Within MS0, wurtzite Si₀.₅Ge₀.₅ (#186) (at 2 gigapascals) is found to have a computed electronic band gap of 0.98 eV. When Si0.5Ge0.5 (alloy, amorphous) is measured, the optical gap is 1.45 eV (film, hydrogenated a-Si,Ge:H, about 50 at.% Ge, glow discharge, Tauc plot).